First-principles data

At the vdW-DF-C09 level, Cd substituting for Ga in GaBP2 [P-4m2] (25% Cd) shows a calculated HOMO-LUMO gap of 0.000 eV. According to PBE, a Te-on-As substitution in SrZn<sub>2</sub>As<sub>2</sub> [No. 164] (1 in 12) has a calculated HOMO-LUMO gap of 0.000 eV. At the r²SCAN+D4 level, a S-on-As substitution (site 1 of 2) in In<sub>4</sub>As<sub>3</sub>P [No. 111] (under +1.6% of biaxial strain in the (001) plane, 16.7% S) shows a calculated HOMO-LUMO gap of 0.000 eV. According to WC, a S-on-Sb substitution (site 5 of 5) in InAl<sub>4</sub>Sb<sub>5</sub> [No. 8] (1 in 15) has a calculated HOMO-LUMO gap of 0.000 eV.